First-principles data

We ran DFT (PBEsol) on NaLiBa5CaN2 (Amm2) and found that its density is 3.407 g/cm³, its mean distance to the nearest neighbour is 2.865 Å, its lattice constant a is 6.712 Å, its lattice constant b is 8.240 Å, its lattice constant c is 13.83 Å and its mean distance from Ba to its 2 nearest neighbours is 2.712 Å. When Ca3AsBr3 (Pm-3m) is calculated with DFT (LDA), the calculated band gap is 1.3 eV.